Simulation summary

Cu2ZnHfS4 in I-4 (+2% uniaxial strain along [110], other dimensions held) was studied in DFT-PBEsol, where its average nearest-neighbor distance equals 2.317 Å, its shortest center-to-vertex distance in the Cu coordination polyhedron equals 2.299 Å and its largest Cu–ligand distance in the first coordination shell equals 2.303 Å.
Within DFT-PBE, Cu2CaO2 in C2/c (on the lattice of Cu2PbO2) is found to have an average nearest-neighbor distance of 1.963 Å and an avg. NN distance at the Ca site (4 neighbors) of 2.321 Å.